{"compound": "Ba2LuO3Br", "space_group": "P4/nmm, #129", "method": "an optimally tuned hybrid with spin-orbit coupling", "calculated E_gap [eV]": 5.6}
{"compound": "Sr2Ni2GeN", "space_group": "Immm", "method": "r2SCAN meta-GGA", "V/N [Å^3/atom]": 19}
{"compound": "Mo3NiB3", "space_group": "Cmcm, #63", "method": "DFT (PBE)", "V/N [Å^3/atom]": 10}
{"compound": "K2O", "space_group": "Pnma, #62", "method": "HSE06 hybrid DFT", "calculated minimum vertical gap between the valence and conduction bands [eV]": 3.67}